DFT results

According to HSE06, BaPb2F6 in I4/mmm has an enthalpy of formation of -2.94 eV/atom. At the r2SCAN+rVV10 level, LiSr2MnH6 in Fm-3m shows an enthalpy of formation of -0.52 eV/atom.